DFT results

With PBEsol+D3(BJ), we obtain for the CaAu$_2$Si$_2$ (100) surface (I4/mmm) (8.6 Å slab) a DOS within ~0.2 eV of E$_F$ of 0.323 states/eV per atom. Calculations on CaNi$_2$In$_2$ (I4/mmm) with HISS yield a DOS within ~0.2 eV of E$_F$ of 0.422 states/eV per atom. With LDA, we obtain for the CaMg$_5$Y$_4$ (101) surface (P4/mmm) (11.1 Å slab) a DOS within ~0.2 eV of E$_F$ of 1.234 states/eV per atom. Calculations on TaNb2Mo5 (I4/mmm) with rMS-RPBEl yield a DOS within ~0.2 eV of E$_F$ of 0.530 states/eV per atom. Calculations on SrMgLaIn (P4mm) with PBEsol yield a DOS within ~0.2 eV of E$_F$ of 0.794 states/eV per atom, a mean Fermi velocity ⟨v$_F$⟩ of 2.944 10⁵ m/s, a G$_{VRH}$ of 16.85 GPa, a modulus of elasticity (Hill average) of 43.21 GPa, a C$_{11}$ of 43.65 GPa and a C$_{12}$ of 26.44 GPa. Calculations on the Y$_6$MnSn$_2$ (10$\bar{1}$0) surface (P$\bar{6}$2m) (7.0 Å slab) with HSE06 yield a DOS within ~0.2 eV of E$_F$ of 0.434 states/eV per atom, a spin polarisation in the vicinity of the Fermi level of -52.62 % and a max. atomic spin moment m$_s$ of 4.319 Bohr magnetons. Calculations on an atomically thin sheet of Ni$_2$BiS (Pmma) (1L) with rev-vdW-DF2 yield a DOS within ~0.2 eV of E$_F$ of 0.566 states/eV per atom. Calculations on the hcp Ba (0001) surface (P6$_3$/mmc) (14.2 Å slab) with LDA yield a DOS within ~0.2 eV of E$_F$ of 1.704 states/eV per atom. Calculations on the SrMg$_2$Pt (11$\bar{2}$0) surface (R3m) (13.8 Å slab) with r2SCAN (remark: doubtful) yield a DOS within ~0.2 eV of E$_F$ of 0.533 states/eV per atom. Calculations on V$_2$Pt$_3$ (I4/mmm) with TM yield a DOS within ~0.2 eV of E$_F$ of 0.716 states/eV per atom. With HSE06, we obtain for the Ag$_2$In$_3$ (100) surface (C2/m) (9.0 Å slab) (remark: doubtful) a DOS within ~0.2 eV of E$_F$ of 0.329 states/eV per atom. With PBEsol, we obtain for the Zr$_6$IrCu$_5$ (010) surface (Cmmm) (20.4 Å slab) a DOS within ~0.2 eV of E$_F$ of 0.993 states/eV per atom.